Computed values

regular Si-Si bond with added H and Cl near the interface of Si4O5N2 on Si(001), 1.0 Å into the Si from interface 1 / HISS (remark: one site in one model; the defect moves or rebonds away from this site; not checked against measurements) / energy to remove the bound H and Cl as free atoms at constant charge 0: 4.74 eV / binding energy (positive if bound) relative to a free H atom and a free Cl atom (Fermi level at the VBM of Si): 4.74 eV / binding energy (positive if bound) relative to a free H atom and a free Cl atom (Fermi level at mid-gap of Si): 4.74 eV / binding energy (positive if bound) relative to a free H atom and a free Cl atom (Fermi level at the CBM of Si): 4.74 eV